* amorphous InGaZnO$_4$ generated with a cooling rate of 270 K/ps, O atom (bonded to 3 In and 1 Zn at 2.05 to 2.24 Å), defect-free, melt-quenched sample 8: LAK on r2SCAN geometries (remark: such values missed their lab check; a learned potential made the glass; the sign means little, as η is near 1) quadrupole coupling C_Q of ¹⁷O -2.27 MHz